HF on alpha-cristobalite SiO$_2$(101) bearing 4.9 surface Si-H bonds per nm², molecular adsorption, coverage 0.61 nm⁻² by CCSD(T)-corrected RPA+rSE//r2SCAN+rVV10 (remark: not checked against measurements) => ΔE$_{ads}$ (negative means binding) -0.26 eV